{"compound": "freestanding (100)-oriented film of TiO2 in the α-PbO2 structure (Pbcn, 2 cation layers thick)", "system": "indices based on a 4.5 × 5.5 × 4.9 Å unit cell, bare surfaces", "method": "one-shot HSE06 on r2SCAN+rVV10 orbitals and geometries", "remark": "not checked against measurements; the film left that phase as it relaxed, and what it became depends on the search", "surface excess energy per unit area relative to the parent crystal, averaged over both sides [J m-2]": 1.168}
{"compound": "free-standing (001) slab of polar orthorhombic (Pca21) Hf0.5Zr0.5O2 with 6 cation layers", "system": "polar c axis, alternating Hf and Zr planes, 1×2 supercell, 1 F⁻ adsorbed on the positive surface and 1 O replaced by F on the negative surface per 53 Å² cell", "method": "r2SCAN on r2SCAN+rVV10 geometries", "remark": "not checked against measurements; includes the effect of the field from its faces' net charge", "surface excess energy per unit area, averaged over the top and bottom surfaces and referenced to the crystal and free HF and H2O at 0 K [J m-2]": 1.456, "energy with respect to the bulk monoclinic (P21/c) phase and isolated HF and H2O molecules at 0 K [meV per cation]": 455.8}
{"compound": "freestanding ZrO2 membrane with (001) faces and 8 cation layers, derived from the centrosymmetric Pbcn polymorph", "system": "indices based on a 5.0 × 5.6 × 5.2 Å unit cell, bare surfaces", "method": "PBEsol on r2SCAN+rVV10 geometries", "remark": "not checked against measurements; the Pbcn crystal isn't quite a minimum; the film left that phase as it relaxed, and what it became depends on the search", "surface excess energy per unit area relative to the parent crystal, averaged over both sides [J m-2]": 1.259, "energy above the bulk monoclinic (P21/c) polymorph [meV per cation]": 436.9, "size of the vacuum-level shift from one face to the other [eV]": 0.00}
{"compound": "a free-standing (-201) film of 2 cation layers cut from θ (C2/m) Al2O3", "system": "indexed on a 11.8 × 2.9 × 5.6 Å cell, bare", "method": "HSE06 on r2SCAN+rVV10 geometries", "remark": "not checked against measurements; the film left that phase as it relaxed, and what it became depends on the search", "surface excess energy per unit area relative to the parent crystal, averaged over both sides [J m-2]": 0.881, "energy relative to the bulk α (corundum, R-3c) phase [meV per cation]": 610.2, "size of the vacuum-level shift from one face to the other [eV]": 1.68}
{"compound": "T-phase (P42/nmc) HfO2 (112) film with 8 layers of metal ions and vacuum on both sides", "system": "indexed with a = 3.6 Å, b = 3.6 Å, c = 5.2 Å, coverage of 5 H2O per 36 Å² on each surface", "method": "one-shot HSE06 on r2SCAN+rVV10 orbitals and geometries", "remark": "not checked against measurements; the film left that phase as it relaxed, and what it became depends on the search", "surface excess energy per unit area relative to the parent crystal and gaseous H2O at 0 K, averaged over both sides [J m-2]": -0.972, "relative energy ΔE taking the bulk m-phase (P21/c) and isolated H2O at 0 K as zero [meV per cation]": -120.2}
{"compound": "unsupported (0001) nanosheet of 10 cation layers taken from the wurtzite polymorph of GaN (P6_3mc)", "system": "adsorbate-free", "method": "r2SCAN on r2SCAN+rVV10 geometries", "remark": "not checked against measurements; the relaxation didn't fully converge; unsure, as the film's gap is nearly or fully closed in r2SCAN+rVV10; includes the effect of the field from its faces' net charge", "surface excess energy per unit area relative to the parent crystal, averaged over both sides [J m-2]": 3.357, "ΔE vs. bulk WZ (P63mc) [meV per cation]": 368.0}
{"compound": "a free-standing (0001) film of 6 cation layers cut from wurtzite (P63mc) AlN", "system": "2×2 cell, with 2 × (Cl⁻ added on the positive face and H⁺ added on the negative face) per 33 Å² cell", "method": "LDA on r2SCAN+rVV10 geometries", "remark": "not checked against measurements; includes the effect of the field from its faces' net charge", "surface excess energy per unit area relative to the parent crystal and gaseous HCl at 0 K, averaged over both sides [J m-2]": 0.848, "E − E(bulk P63mc wurtzite + free HCl) at 0 K [meV per cation]": 147.0, "HCl adsorption energy per pair of charges placed on the faces, relative to the clean slab (negative if exothermic) [eV]": -5.955}